At the HISS level, MgCu2SiSe4 (I-42m) shows a CBM effective mass of 0.19 m_e.

At the r2SCAN level, Ga2SrB2O7 (R32) shows a CBM effective mass of 0.55 m_e.

At the LDA level, Zn2HfSnO6 (P21/c) shows a CBM effective mass of 0.27 m_e.

At the OFR2 level, IrPSe (P213) shows a CBM effective mass of 0.62 m_e.